crystal & space group & system & functional & remark & result \\
\hline
TaSn2S3Te2Se & Cm & - & LDA & doubtful & density of states within about 0.2 eV of the Fermi level 0.350 states/eV per atom \\
Rh7Ge & Pmm2 & on the lattice of Co7Ge & MS1 & - & density of states within about 0.2 eV of the Fermi level 0.776 states/eV per atom \\
tetragonal MnCo$_{2}$Al$_{5}$ & I4/mmm & - & r2SCAN & - & density of states within about 0.2 eV of the Fermi level 0.289 states/eV per atom; spin polarisation near the Fermi level 17.30 %; largest spin moment on one atom 2.758 μB \\
tetragonal UCoSb$_{2}$ & P4/nmm & - & PBEsol+SOC & not the ground state & density of states within about 0.2 eV of the Fermi level 1.612 states/eV per atom; largest spin moment on one atom 0.862 μB; largest orbital moment on one atom, in size 1.443 μB \\